Calculated properties

formula	system	functional	remark	core-level Br 3d5/2 binding energy (from the Fermi level, calibrated to one measured line) [eV]
uncovered (111) face of CoSi2 with a terminal silicon–cobalt–silicon trilayer	Br atom (bonded to Si and Co of the surface; one of 2 alike) of reacted SiBr4 (split into Br2Si (on Co and Si) and 2 × Br (on Co and Si)), coverage 0.91 × 10¹⁴ cm⁻²	r²SCAN ΔSCF on r²SCAN+rVV10 geometries	its lab check passed, but had no case like this; other products may be lower	68.91